DFT results

PBEsol+DMFT at 600 K with a fixed double counting predicts that tetragonal Sn₂CuCo₃Zr₂ [P4̄m2] (double counting: fixed, kelvin: 600) has a DMFT magnetic-ion character of the band-edge states (lesser of the two edge values, 0 if there is no gap or a broad band defines it) of 0.0 %.

PBEsol+DMFT at 600 K with a fixed double counting gives Na11Zr8Ti2S24 [C2/m] (double counting: fixed, kelvin: 600) a DMFT magnetic-ion character of the band-edge states (lesser of the two edge values, 0 if there is no gap or a broad band defines it) of 0.0 %.